| compound | symmetry | case | theory | unit cell dimension a [Å] | cell length c [Å] | average distance from the dopant site to its 4 nearest neighbors [Å] | ΔV/V (per-atom volumes) [%] |
|---|---|---|---|---|---|---|---|
| BeGeAs₂ | R3m | point defect B(Be), substitution level 1/7 | PBE | 3.850 | 18.91 | 2.161 | -0.871 |